Simulation summary

clean (0001) face of Al2O3 in the alpha phase, surface Al atom (bonded to 3 O, and to F of the adsorbate; 0.2 Å above the adsorbate-free surface's top heavy atom) beside intact adsorbed CH3F, areal coverage of 0.73 per square nanometer by r2SCAN ΔSCF on r2SCAN+rVV10 geometries (remark: its lab check passed, but had no case like this) => core-level Al 2p3/2 binding-energy shift (relative to the substrate's own line) 0.22 eV, initial-state part of the Al 2p3/2 shift (relative to the substrate's own line) -0.30 eV, final-state (screening) part of the Al 2p3/2 shift (relative to the substrate's own line) 0.52 eV